First-principles data

| Compound | Space group | System | Method | Result |
|---|---|---|---|---|
| SrPbCl2F2 | P4mm, no. 99 | - | HSE06 hybrid DFT | net magnetization 0.00 Bohr magnetons per atom |
| Zr2Ni3Si (21-30) surface | P63/mmc, no. 194 | spin polarization neglected | DFT (PBEsol) | WF 4.05 eV |
| Hf2Te3 (2-1-13) surface | R-3, no. 148 | - | r2SCAN+rVV10 | surface energy 0.69 J/m^2 |
| AlCr4Te8 | F-43m, no. 216 | - | r2SCAN meta-GGA | net magnetization 0.87 Bohr magnetons per atom |